Simulation summary

Crystal  Symmetry  Case  Functional  Remark  Result
diamond cubic Si  Fd-3m  C on Si's site next to Pt on Si's site, charge -1, spin 1/2, about Cs symmetry, nucleus: Si with 4 Si at 2.35 to 2.39 Å, 5.44 Å from the atom with the most spin  DD-PBE0 on HSE06 geometries  -  atomic spin population (Voronoi partitioning) 0.018 electrons
sinoite (Si2N2O)  -  Cu_{Si}, charge -1, spin 1, about C1 symmetry, nucleus: Si with 1 O at 1.59 Å and 3 N at 1.74 Å, 3.06 Å from the atom with the most spin  DD-PBE0 on HSE06 geometries  -  atomic spin population (Voronoi partitioning) 0.005 electrons
monoclinic HfO2  -  Hf_{i}, charge +3, spin 1/2, about C1 symmetry, nucleus: O with 4 Hf at 2.04 to 2.22 Å, 2.04 Å from the atom with the most spin  r²SCAN on HSE06 geometries  -  atomic spin population (Voronoi partitioning) 0.032 electrons
4H-SiC  -  Al_{Si}, 4H polytype, charge 0, spin 1/2, on the hexagonal site of Si, about C1 symmetry, nucleus: C with 4 Si at 1.89 to 1.90 Å, 6.07 Å from the atom with the most spin  r²SCAN on HSE06 geometries  the cell is far too small for this state; sensitive to the k-mesh  atomic spin population (Voronoi partitioning) 0.039 electrons
GaP  -  Ga_{i}, charge 0, spin 1/2, about Cs symmetry, nucleus: P with 5 Ga at 2.37 to 2.62 Å, 2.43 Å from the atom with the most spin, mean of 2 alike  DD-PBE0 on HSE06 geometries  this charge is never the stable one; the state is in doubt  atomic spin population (Voronoi partitioning) 0.039 electrons
quartz (SiO2)  P3221, no. 154  (Mg_{Si}–B_{Si}) defect complex, charge -2, spin 1/2, about C1 symmetry, nucleus: Si with 4 O at 1.59 to 1.63 Å, 3.09 Å from the atom with the most spin  PBEsol on HSE06 geometries  -  atomic spin population (Voronoi partitioning) 0.000 electrons
tetragonal HfSiO4  I41/amd, no. 141  Ge_{Hf}, charge -1, spin 1/2, about C2v symmetry, nucleus: Hf with 8 O at 2.10 to 2.26 Å, 6.59 Å from the atom with the most spin, mean of 4 alike  DD-PBE0 on HSE06 geometries  this charge is never the stable one  atomic spin population (Voronoi partitioning) 0.001 electrons
MgO  -  C_{O}, charge +3, spin 1/2, about Cs symmetry, nucleus: C with 2 O at 1.43 Å and 4 Mg at 1.97 to 2.40 Å, part of the defect and with the most spin  r²SCAN on HSE06 geometries  this charge is never the stable one  atomic spin population (Voronoi partitioning) 0.620 electrons
anatase TiO2  I41/amd  Cu on Ti's site, charge -2, spin 1/2, about C2v symmetry, nucleus: Ti with 6 O at 1.86 to 2.01 Å, 3.71 Å from the atom with the most spin, mean of 2 alike  r²SCAN on HSE06 geometries  -  atomic spin population (Voronoi partitioning) 0.015 electrons
ZnO  -  Cu_{Zn}, charge +1, spin 1, about C1 symmetry, nucleus: Cu with 4 O at 1.88 to 1.91 Å, part of the defect and with the most spin  r²SCAN on HSE06 geometries  -  atomic spin population (Voronoi partitioning) 0.897 electrons
cubic Y2O3  Ia-3, no. 206  V_{O}, charge +1, spin 1/2, about C1 symmetry, nucleus: Y with 5 O at 2.18 to 2.30 Å, 4.25 Å from the atom with the most spin  HSE06  -  atomic spin population (Voronoi partitioning) 0.201 electrons; s contribution to the site's PAW-sphere spin magnetisation 0.011 electrons; PAW-sphere p spin population of the atom 0.030 electrons; d contribution to the site's PAW-sphere spin magnetisation 0.052 electrons; f-orbital spin population in the atom's PAW sphere 0.002 electrons
beta-Si3N4  -  Cr_{Si}, charge -2, spin 2, about Cs symmetry, nucleus: Si with 4 N at 1.66 to 1.75 Å, 3.01 Å from the atom with the most spin, mean of 2 alike  HSE06  -  atomic spin population (Voronoi partitioning) 0.011 electrons; s contribution to the site's PAW-sphere spin magnetisation 0.003 electrons; PAW-sphere p spin population of the atom 0.004 electrons; d contribution to the site's PAW-sphere spin magnetisation 0.002 electrons